Simulation summary

When the (01-11) trigonal V<sub>2</sub>C surface in P-3m1, #164 is calculated with r2SCAN meta-GGA, the work function is 4.70 eV.

We ran r2SCAN meta-GGA on the (103) tetragonal Ta<sub>3</sub>WOs surface in I4mm, #107 and found that its surface energy is 3.31 J/m².